Computed values

1. monoclinic Ag2Cu4AsPS8 (Pm): PBEsol volume per atom 18.4 Å^3/atom